Computed values

Calculations on Mg<sub>3</sub>Pt<sub>2</sub>ZnSi<sub>2</sub> (P3m1, trigonal) with PET-OMat-S (machine-learned potential) yield a softest optical mode frequency at q = 0 (negative if unstable) of 69.01 cm^-1.